- VC (vanadium carbide) (Fm-3m), one F atom captured by the C monovacancy, F coordination: 6 V + 12 C: r2SCAN (remark: run without spin, though r2SCAN would give the crystal moments) shortest F-V distance 2.29 Å, shortest F-C distance 2.92 Å, distance of F from the nearest ideal C site (a vacated one) 0.00 Å